DFT results

monoclinic Cu2 Li1 S2 Se2 Ta1 (space group #3) by DFT (PBEsol) -> transverse speed of sound in a polycrystal 1.708 km/s, elastic Debye temperature 198.4 K
Na3LiPo4Se4S4 (space group C222) by PET-MAD-S 1.6 (machine-learned potential) -> transverse speed of sound in a polycrystal 1.990 km/s, elastic Debye temperature 225.9 K
monoclinic Co2 Fe1 Mn1 Ni6 (space group #11) by MEAM (force field) -> transverse speed of sound in a polycrystal 3.078 km/s, elastic Debye temperature 457.8 K
monoclinic Au1 Cu1 Pd7 (space group #8) by EAM (force field) -> transverse speed of sound in a polycrystal 1.907 km/s, elastic Debye temperature 261.9 K
Sc3HfCu2 (space group P4mm) by DFT (PBEsol) -> transverse speed of sound in a polycrystal 2.444 km/s, elastic Debye temperature 306.2 K
rhombohedral Se1 Te2 Zr3 (space group #155) by DFT (PBEsol) -> transverse speed of sound in a polycrystal 2.957 km/s, elastic Debye temperature 348.4 K
orthorhombic Hf1 O8 Si1 Sn2 (space group #71) by SevenNet-l3i5 (machine-learned potential) -> transverse speed of sound in a polycrystal 3.594 km/s, elastic Debye temperature 529.4 K
monoclinic Br3 F1 Fr6 H2 (space group #8) by PET-MAD-S 1.6 (machine-learned potential) -> transverse speed of sound in a polycrystal 0.949 km/s, elastic Debye temperature 92.33 K
orthorhombic Bi1 Nb1 Ti1 Zr5 (space group #38) by PET-OMat-S (machine-learned potential) (remark: doubtful: it relaxed to a cell whose proportions differ from the given one's by over 8%) -> transverse speed of sound in a polycrystal 1.648 km/s, elastic Debye temperature 198.3 K
orthorhombic Bi1 Cu4 In2 Sn1 (space group #25) by DFT (r2SCAN) -> transverse speed of sound in a polycrystal 2.003 km/s, elastic Debye temperature 249.7 K
Sc4P2SeS (space group C2/c) by PET-OMAD-S (machine-learned potential) -> transverse speed of sound in a polycrystal 3.946 km/s, elastic Debye temperature 494.6 K
orthorhombic Ba1 Cu1 Ir4 Sb3 Sr1 (space group #24) by PET-OMat-S (machine-learned potential) -> transverse speed of sound in a polycrystal 1.864 km/s, elastic Debye temperature 222.9 K
monoclinic Au1 Cu3 In5 Sn3 (space group #8) by MACE-MPA-0 (machine-learned potential) -> transverse speed of sound in a polycrystal 1.478 km/s, elastic Debye temperature 174.1 K
MgBeSi2As3P (space group P1) by PET-OMAD-S (machine-learned potential) -> transverse speed of sound in a polycrystal 3.276 km/s, elastic Debye temperature 397.7 K
trigonal Cs1 Fe1 H6 Mg1 Rb1 (space group #156) by PET-OMat-S (machine-learned potential) -> transverse speed of sound in a polycrystal 1.869 km/s, elastic Debye temperature 244.3 K
In3AlGa2Sb6 (space group P31m) by DFT (r2SCAN) -> transverse speed of sound in a polycrystal 2.220 km/s, elastic Debye temperature 231.3 K
tetragonal Cu1 In4 Mn3 (space group #139) by SevenNet-0 (machine-learned potential) (remark: not the ground state) -> transverse speed of sound in a polycrystal 1.663 km/s, elastic Debye temperature 213.4 K
tetragonal Au1 Er2 Ru3 Sn2 (space group #115) by PET-OMat-S (machine-learned potential) -> transverse speed of sound in a polycrystal 1.969 km/s, elastic Debye temperature 248.9 K
triclinic ordered Zn0.2Cd0.8S0.8Se0.2 (space group #1) by SevenNet-0+D3(BJ) (machine-learned potential) -> transverse speed of sound in a polycrystal 1.745 km/s, elastic Debye temperature 201.7 K
orthorhombic ordered HfZr0.5Ti1.5In (space group #69) by PET-OMat-S (machine-learned potential) -> transverse speed of sound in a polycrystal 2.237 km/s, elastic Debye temperature 273.7 K
orthorhombic ordered Ta0.5Nb1.5C (space group #26) by PET-OMat-S (machine-learned potential) -> transverse speed of sound in a polycrystal 3.317 km/s, elastic Debye temperature 456.0 K
orthorhombic Ba3 Mg1 Sr5 (space group #44) by PET-MAD-S 1.6 (machine-learned potential) -> transverse speed of sound in a polycrystal 1.491 km/s, elastic Debye temperature 131.4 K
HfZr2W3N6 (space group P3) by PET-MAD-S 1.6 (machine-learned potential) -> transverse speed of sound in a polycrystal 3.615 km/s, elastic Debye temperature 528.0 K
Ta5TiFe2 (space group P-4m2) by MACE-MPA-0 (machine-learned potential) -> transverse speed of sound in a polycrystal 1.850 km/s, elastic Debye temperature 246.1 K
monoclinic Cd3 La3 Pt4 Zn1 (space group #8) by PET-OMAD-S (machine-learned potential) -> transverse speed of sound in a polycrystal 1.164 km/s, elastic Debye temperature 140.6 K
orthorhombic Br2 O4 Sn3 Te1 (space group #38) by DFT (PBEsol) -> transverse speed of sound in a polycrystal 2.052 km/s, elastic Debye temperature 255.5 K
Nb2VB6 (space group R-3m) by SevenNet-l3i5 (machine-learned potential) -> transverse speed of sound in a polycrystal 4.930 km/s, elastic Debye temperature 787.6 K
tetragonal ordered ScAs0.375P0.125Sb0.5 (space group #139) by MACE-MPA-0 (machine-learned potential) -> transverse speed of sound in a polycrystal 3.036 km/s, elastic Debye temperature 352.3 K
monoclinic Bi1 Ga2 Mg4 N8 Sb1 (space group #6) by DFT (PBEsol) -> transverse speed of sound in a polycrystal 3.378 km/s, elastic Debye temperature 474.4 K
triclinic Cd4 Mg2 Se3 Te3 (space group #1) by PET-OMat-S (machine-learned potential) -> transverse speed of sound in a polycrystal 1.714 km/s, elastic Debye temperature 180.2 K
Mg2SnGeN4 (space group Pc) by PET-OMAD-S (machine-learned potential) -> transverse speed of sound in a polycrystal 3.840 km/s, elastic Debye temperature 543.9 K
trigonal As1 Ga6 P5 (space group #157) by DFT (PBEsol) -> transverse speed of sound in a polycrystal 3.402 km/s, elastic Debye temperature 410.7 K